First-principles data

| formula | space group | system | functional | remark | result |
|---|---|---|---|---|---|
| Nb₄NiP | P4/mcc | - | DFT (PBEsol) | - | enthalpy of formation -0.52 eV atom⁻¹ |
| Cu₂S₃Zr | - | two-dimensional (2D) nanosheet | r2SCAN meta-GGA | - | ionization potential 5.45 eV |
| CdHgMgTe₃ | Cm | - | r2SCAN meta-GGA | - | unit-cell parameter a 15.30 Å; unit-cell parameter b 4.631 Å; lattice constant c 6.514 Å |
| As₂Cr₂Sr | I4/mmm | neutral V_Sr, 25-atom supercell, referenced to the pure elements | r2SCAN meta-GGA | not the ground state | formation energy 2.44 eV |
| (101)-oriented Hf₂La₂O₅Se₂ surface | I4/mmm | 12.0-Å-thick slab | DFT (PBEsol) | - | ionization potential 4.07 eV |
| (100)-oriented In₅Pt surface | I4/mcm | 10.5-Å-thick slab | r2SCAN meta-GGA | - | E_vac − EF 4.09 eV |
| GaRhTiV | F-43m | - | DFT (PBEsol) | - | stiffness matrix element C12 138.4 GPa; stiffness matrix element C44 116.3 GPa; maximum local spin moment 2.214 μB; Hill-averaged Poisson ratio 0.283; longitudinal sound speed in the polycrystalline material 6.164 km/s; transverse elastic wave velocity in the polycrystal 3.389 km/s |
| Sc6Bi3TeS2 | C2/m | - | DFT (PBEsol) | - | DOS near EF (about ±0.4 eV) 0.548 states/eV per atom; Voigt–Reuss–Hill shear modulus 41.21 GPa; Hill-averaged Young's modulus 104.8 GPa; highest zone-center phonon frequency of the computed cell 287.1 1/cm; mixing energy relative to Sc₂BiTe and Sc₂BiS in the R-3m structure 21.63 meV/atom; Hill-averaged Poisson ratio 0.272 |